DFT results

## TiN (100), bare, reaction [C7H8N]* + MoO2Cl2 → Cl* + [C7H8N]MoO2Cl at a full inhibitor layer of p-toluidine (bound by toluidine → C7H8N* + ½ H2; 5.6 per nm²), less one molecule per cell,, 1.78 nm² cell
optB88-vdW//r2SCAN+rVV10 results
remark: not checked against measurements; from a constrained structure, not a true saddle; the top may be a constrained point on the way into the layer
ΔE$_{TS}$ (vs. separated reactants): 1.39 eV

## amorphous HfO$_{2}$ surface bearing 6.7 OH groups per nm², reaction O-H* + HfCl4 → O-HfCl3* + HCl at a full inhibitor layer of butyl(dimethylamino)dimethylsilane (bound by SiMe2(nBu)(NMe2) + H* → SiC6H15* + C2H7N; 2.5 per nm²), less one molecule per cell,, 1.19 nm² cell
HSE06-D3(BJ)//r2SCAN+rVV10 results
remark: not checked against measurements; one patch of a glass that a learned potential made
ΔE$_{TS}$ (vs. separated reactants): -0.66 eV
transition-state energy relative to the adsorbed state: 1.08 eV
E$_{TS}$(inhibited) − E$_{TS}$(uninhibited), each at its best site: 1.10 eV
reaction energy before product desorption, relative to the separated reactants: -0.81 eV
reaction energy from the separated reactants to the separated products: -0.66 eV

## bare ruthenium(0001), reaction [C4H9S]* + TaCl5 → Cl* + [C4H9S]TaCl4 at a full inhibitor layer of butanethiol (bound by BuSH → C4H9S* + ½ H2; 5.7 per nm²), 1.57 nm² cell
optB88-vdW//r2SCAN+rVV10 results
remark: not checked against measurements; from a constrained structure, not a true saddle; the top may be a constrained point on the way into the layer
ΔE$_{TS}$ (vs. separated reactants): 1.52 eV

## OH/4H-SiC(0001) (one OH on every first-layer Si), reaction O-H* + Mo(PhEt)2 → O-Mo(PhEt)(PhEt·H)* (Mo(PhEt)2 = bis(ethylbenzene)molybdenum), 0.98 nm² cell
optB88-vdW//r2SCAN+rVV10 results
remark: r2SCAN+rVV10 missed its lab check on barriers; a lower path may exist; crowded by its periodic images; on the hexagonally stacked one of this polytype's two terraces
ΔE$_{TS}$ (vs. separated reactants): 1.17 eV

## amorphous Al$_{2}$O$_{3}$ surface bearing 7.2 OH groups per nm², reaction O-H* + MoCl5 → O-MoCl4* + HCl at a full inhibitor layer of FC6H4NH2 (bound by FC6H4NH2 + OH* → C6H5NF* + H2O; 3.6 per nm²), 1.11 nm² cell
r2SCAN+rVV10 results
remark: not checked against measurements; from a constrained structure, not a true saddle; one patch of a glass that a learned potential made; the slab has a lower form
ΔE$_{TS}$ (vs. separated reactants): 0.82 eV
E$_{TS}$(inhibited) − E$_{TS}$(uninhibited), each at its best site: 2.14 eV

## non-crystalline RuO$_{2}$ skin on Ru(0001) carrying 3.8 OH groups per nm² (native oxide of ruthenium, modelled), reaction O-H* + HfCp2Cl2 → O-Hf(C5H5)2Cl* + HCl (HfCp2Cl2 = dichlorobis(cyclopentadienyl)hafnium), 1.57 nm² cell
rev-vdW-DF2//r2SCAN+rVV10 results
remark: r2SCAN+rVV10 missed its lab check on barriers; a lower path may exist; its electronic state is in doubt; one patch of a glass that a learned potential made
ΔE$_{TS}$ (vs. separated reactants): -0.50 eV

## bare Cu(111), reaction AlH3(NMe3) → AlH3* + NMe3* (AlH3(NMe3) = trihydrido(trimethylamine)aluminium) at a full inhibitor layer of butanethiol (bound by BuSH → C4H9S* + ½ H2; 6.1 per nm²), 1.48 nm² cell
optB88-vdW//r2SCAN+rVV10 results
remark: not checked against measurements; a higher saddle may lie on the way; an unconfirmed saddle; includes a rearrangement of the surface; other bonds change too; the inhibitors move aside, over an unknown barrier
ΔE$_{TS}$ (vs. separated reactants): 2.05 eV
transition-state energy relative to the adsorbed state: 2.44 eV
E$_{TS}$(inhibited) − E$_{TS}$(uninhibited), each at its best site: 2.78 eV

## hexagonal-phase La$_{2}$O$_{3}$(0001) hydroxylated to 10.0 OH groups/nm², reaction [C4H9S]* + Ru(tmm)(CO)3 → [C4H9S]Ru(tmm)(CO)2* + CO (Ru(tmm)(CO)3 = tricarbonyl(trimethylenemethane)ruthenium) at a full inhibitor layer of butanethiol (bound by BuSH + OH* → C4H9S* + H2O; 5.8 per nm²), 1.20 nm² cell
rev-vdW-DF2//r2SCAN+rVV10 results
remark: not checked against measurements; from a constrained structure, not a true saddle; the slab has a lower form; the surface has many forms, and lower ones may exist
ΔE$_{TS}$ (vs. separated reactants): 6.12 eV
transition-state energy relative to the adsorbed state: 6.39 eV

## H-covered Si$_{0.5}$Ge$_{0.5}$(100)-(2×1) in which both atoms of every dimer carry one H each, reaction Si-H* + MoOCl4 → Si-Cl* + MoHOCl3, 1.22 nm² cell
HSE06-D3(BJ)//r2SCAN+rVV10 results
remark: r2SCAN+rVV10 missed its lab check on barriers; a higher saddle may lie on the way; a lower path may exist; one random arrangement of the alloy
ΔE$_{TS}$ (vs. separated reactants): -0.42 eV

## dried amorphous SiO2, with strained, exposed Si and 1.4 free OH per nm², reaction O-H* + Ru(tmm)(CO)3 → O-Ru(CO)3(tmm·H)* (Ru(tmm)(CO)3 = tricarbonyl(trimethylenemethane)ruthenium) at a full inhibitor layer of butanethiol (bound by BuSH → C4H9S* + H*; 0.7 per nm²), 1.45 nm² cell
HSE06-D3(BJ)//r2SCAN+rVV10 results
remark: not checked against measurements; from a constrained structure, not a true saddle; one patch of a glass that a learned potential made; the slab has a lower form; the true top may be higher
ΔE$_{TS}$ (vs. separated reactants): 0.45 eV
E$_{TS}$(inhibited) − E$_{TS}$(uninhibited), each at its best site: 0.25 eV

## bare Co(0001), reaction CoCp2 → Co(C5H5)* + C5H5* (CoCp2 = bis(cyclopentadienyl)cobalt) at a full inhibitor layer of acetic acid (bound by AcOH → C2H3O2* + ½ H2; 6.8 per nm²), 1.47 nm² cell
r2SCAN+rVV10 results
remark: not checked against measurements; a structure isn't fully relaxed; a surface atom is drawn up, over an unknown barrier; from a constrained structure, not a true saddle
ΔE$_{TS}$ (vs. separated reactants): 3.66 eV
transition-state energy relative to the adsorbed state: 4.01 eV
E$_{TS}$(inhibited) − E$_{TS}$(uninhibited), each at its best site: 4.84 eV

## a-TiO$_{2}$ at 4.1 OH nm⁻² with surface-bound O-MoH(C$_{5}$H$_{5}$)$_{2}$* from the Cp2MoH2 + O-H* step with H$_{2}$ elimination, reaction MoH(C5H5)2* + H2 → MoH2(C5H5)* + CpH, 1.46 nm² cell
rev-vdW-DF2//r2SCAN+rVV10 results
remark: not checked against measurements; a lower path may exist; one patch of a glass that a learned potential made; the reference surface relaxed to a lower form; the surface rearranged as it relaxed
ΔE$_{TS}$ (vs. separated reactants): 1.54 eV